tungsten rhenium cobalt boride (W$_{2}$Re$_{3}$Co$_{3}$B$_{4}$) (space group Pm, no. 6), spin polarisation off
functional: r2SCAN
heat of formation: -0.21 eV atom⁻¹

Li4Cu2Se3 (space group P-3m1)
functional: r2SCANh
calculated minimum vertical gap between the valence and conduction bands: 2.08 eV
volumetric mass density: 4.31 g/cm3
decomposition energy ΔE$_{d}$ (compound minus competing phases): 16 meV per atom

cesium actinium telluride (CsAcTe$_{2}$) (space group R-3m, no. 166)
functional: PBE
heat of formation: -1.51 eV atom⁻¹

sodium nickel cobalt sulfide (Na$_{2}$NiCo$_{2}$S$_{4}$) (space group C2/m, no. 12)
functional: r2SCAN+rVV10
volume: 19.0 Å3/atom

calcium manganese iridium oxide (Ca$_{2}$MnIrO$_{6}$) (space group P2$_{1}$/c, no. 14)
functional: r2SCAN
volume: 10.9 Å3/atom

NaMn2O4 (space group Cmcm)
functional: r2SCAN+U
heat of formation: -1.91 eV atom⁻¹

AgVO3 (space group I-4)
functional: PBE
heat of formation: -1.67 eV atom⁻¹

rubidium calcium aluminum fluoride (RbCaAlF$_{6}$) (space group F-43m, no. 216)
functional: r2SCAN
volumetric mass density: 3.25 g/cm3
decomposition energy ΔE$_{d}$ (compound minus competing phases): 34 meV per atom
E$_{coh}$: 5.12 eV atom⁻¹

calcium thorium fluoride (CaThF$_{6}$) (space group P-6, no. 174)
functional: DD-r2SCANH with spin-orbit coupling
calculated E$_{gap}$: 12.57 eV

lithium aluminum phosphide (Li$_{3}$AlP$_{2}$) (space group P4$_{2}$/mcm, no. 132)
functional: HSE06
volume: 16.3 Å3/atom

MnO (space group P-43m)
functional: r2SCAN+U
total magnetic moment per atom: 1.25 μB per atom

lithium magnesium manganese nitride (Li$_{3}$MgMn$_{2}$N$_{3}$) (space group Imm2, no. 44)
functional: r2SCAN+rVV10
volume: 10.2 Å3/atom